Task: estimate the DFT-PBE result for quartz (silica) (P3₂21) (+2% uniaxial strain along [0001]).
Answer: energy relative to the unstrained structure 1.191 meV/atom and uniaxial stress σ (positive in tension) 1.785 GPa

Q: What does PET-MAD-S 1.6 (machine-learned potential) give for ordered Ge₀.₅Si₀.₅O₂ (I4̄) (+2.25% biaxial strain in the (001) plane)?
A: The energy relative to the unstrained structure is 1.971 meV/atom and the mean in-plane stress (negative in compression) is 0.963 GPa.

Q: What does DFT (r2SCAN) give for a sheet of ZrSnSe₄ (+1.5% biaxial strain in its plane)?
A: The energy relative to the unstrained structure is 4.371 meV/atom and the average in-plane stress σ_2D (+ tensile, − compressive) is 1.096 N/m.

Task: estimate the SCAN result for rhombohedral Sb (R-3m) (-1.2% uniaxial strain along [0001]).
Answer: energy relative to the unstrained structure 0.699 meV/atom and uniaxial stress σ (positive in tension) -0.567 GPa

Task: estimate the rev-vdW-DF2 result for BP (P63/mmc) (-1% uniaxial strain along [1-100]).
Answer: energy relative to the unstrained structure 1.927 meV/atom and uniaxial stress σ (positive in tension) -3.852 GPa

Q: What does PET-MAD-S 1.6 (machine-learned potential) give for tetragonal zirconia (+3% biaxial strain in the (001) plane)?
A: The energy relative to the unstrained structure is 33.76 meV/atom and the mean in-plane stress (negative in compression) is 15.27 GPa.

Task: estimate the MACE-MPA-0 (machine-learned potential) result for Mn₂GaAlGe₂ (P4mm) (-0.8% biaxial strain in the (110) plane).
Answer: energy relative to the unstrained structure 1.268 meV/atom and mean in-plane stress (negative in compression) -1.751 GPa

Q: What does PET-OMAD-S (machine-learned potential) give for TaNbCN (P3m1) (+0.5% uniaxial strain along [1-100])?
A: The energy relative to the unstrained structure is 0.379 meV/atom and the uniaxial stress σ (positive in tension) is 2.125 GPa.